Computed values

compound, system, functional, "shortest hydrogen bond (O-H···N, from the surface's H to the acceptor) [Å]", largest change in C-N bond length on adsorption [Å]
di-sec-butylamine adsorbed on α-cristobalite SiO2(101) with 4.9 single silanols per nm², molecularly adsorbed at 0.61 per nm², r2SCAN+rVV10, 1.49, 0.017